First-principles data

gaseous Y(NMe2)2(OH)⁻ (doublet, anion of: bis(dimethylamido)(hydroxo)yttrium) was studied in ωB97X-D3(BJ), where its r(Y-N) (center to ligand) equals 2.198 angstrom, its Y–O interatomic distance equals 2.065 angstrom, its θ(N–Y–N) equals 106 °, its narrowest N–Y–O angle equals 109 ° and its maximum N-Y-O angle equals 112 °.